{"formula": "SrCaSc2As2O2", "sg": "Pm", "case": "on the lattice of SrCaSc2P2O2", "xc": "N12", "computed direct gap Eg,dir [eV]": 0.245}
{"formula": "tetragonal strontium acetylide", "sg": "I4/mmm", "case": "+1.2% biaxial strain in the (110) plane", "xc": "r2SCAN", "computed direct gap Eg,dir [eV]": 2.776}
{"formula": "strontium monoselenide", "sg": "P6_3/mmc", "case": "on the lattice of SrTe", "experimental value": "unstrained SrSe (NaCl structure, Fm-3m): smallest direct gap 4.47 eV (2 K, at X)", "xc": "RS-DDH", "computed direct gap Eg,dir [eV]": 3.181}
{"formula": "CsNa2RhCl6", "sg": "R-3", "case": "at 2 GPa", "xc": "MN12-SX", "computed direct gap Eg,dir [eV]": 4.380}
{"formula": "Rb2YSbTe4", "sg": "P2/m", "case": "on the lattice of K2YSbTe4", "xc": "revPBE0", "computed direct gap Eg,dir [eV]": 2.486}
{"formula": "MgCdO2", "sg": "Pmmn", "xc": "LDA", "computed direct gap Eg,dir [eV]": 1.583}
{"formula": "rutile GeO2", "sg": "P42/mnm", "case": "+2% biaxial strain in the (110) plane, other dimensions held", "experimental value": "unstrained GeO2 (rutile, P42/mnm): band gap 4.68 eV", "xc": "PBE0", "computed direct gap Eg,dir [eV]": 3.785}
{"formula": "RbAuS", "sg": "Cmcm", "xc": "r2SCAN0", "computed direct gap Eg,dir [eV]": 4.087}